First-principles data

According to r2SCAN molecular dynamics, the recoil ejection of Si from the surface of Si(111), with one CH3 on each top Si atom (kick along the outward normal to the Si atom, which has 4 Si-Si bonds to the surface and lies 3.09 Å below the highest atom, 1.15 nm² cell at 0 K, one trajectory after a recoil of 16.5 eV) has a perpendicular kinetic energy E⊥ of Si at 5.14 fs of 15.10 eV, a perpendicular kinetic energy E⊥ of Si at 10.62 fs of 12.82 eV, a perpendicular kinetic energy E⊥ of Si at 15.57 fs of 10.76 eV, a perpendicular kinetic energy E⊥ of Si at 22.27 fs of 7.63 eV, a perpendicular kinetic energy E⊥ of Si at 30.32 fs of 5.34 eV and a perpendicular kinetic energy E⊥ of Si at 37.8 fs of 3.80 eV.